lithium tantalate (#161), LiNbO3-type phase, biaxial tension in (0001), εxx = εyy, σzz = 0, z normal to the plane / DFT-r2SCAN / interatomic distance of the most elongated Li-O neighbor pair at 0% applied biaxial strain: 2.034 Å / interatomic distance of the most elongated Li-O neighbor pair at 0.8% applied biaxial strain: 2.060 Å / interatomic distance of the most elongated Li-O neighbor pair at 2% applied biaxial strain: 2.099 Å / interatomic distance of the most elongated Li-O neighbor pair at 4% applied biaxial strain: 2.180 Å / interatomic distance of the most elongated Li-O neighbor pair at 6% applied biaxial strain: 2.283 Å